{"compound": "monoclinic zirconium oxide", "system": "Zr-site Ta paired with Zr-site Si, charge +1, atom: Ta with 7 O at 1.95 to 2.24 Å, part of the defect", "method": "r2SCAN ΔSCF", "remark": "such values missed their lab check, which had only other elements; the frozen core may make Ta's shifts 10 to 20% too large", "Ta 4f XPS chemical shift vs. Ta on the Zr site (q = +1) [eV]": -0.36, "Ta 4f initial-state CLS vs. Ta_Zr (q = +1) [eV]": -0.37, "final-state relaxation contribution to the Ta 4f BE shift (reference: Ta on the Zr sublattice at charge +1) [eV]": 0.01}